First-principles data

Al₇P₆As (Cm, no. 8) was studied in DFT-PBEsol, where its bulk modulus B equals 85 GPa.
Within PET-OMat-S (machine-learned potential), AgPdPtCo (Pmmm, no. 47) is found to have a bulk modulus B of 147 GPa.
Within PET-MAD-S 1.6 (machine-learned potential), MgCaS₂ (P4/mmm, no. 123) is found to have a bulk modulus B of 67 GPa.
Within SevenNet-l3i5 (machine-learned potential), FeNiO2 (C2/m) (remark: doubtful: it relaxed to a cell whose proportions differ from the given one's by over 8%) is found to have a bulk modulus B of 220 GPa.
Within DFT (LDA), PtMoSi (F4̄3m, no. 216) is found to have a bulk modulus B of 215 GPa.
Ni₂GeSi (P2₁/m, no. 11) was studied in MACE-MPA-0 (machine-learned potential), where its bulk modulus B equals 150 GPa.
SnGa₃ (Cm, no. 8) was studied in DFT-PBEsol, where its bulk modulus B equals 53 GPa.
Within PET-OMat-S (machine-learned potential), Y₃NTe₃ (P6̄2m, no. 189) is found to have a bulk modulus B of 48 GPa.